First-principles data

RbCoPu2S4 [Cmcm] / r2SCAN meta-GGA / electronic density of states at the Fermi level N(E_F) 0.26 per eV per atom
SrPd6Si4 [P-6m2] / r2SCAN meta-GGA / electronic density of states at the Fermi level N(E_F) 0.33 per eV per atom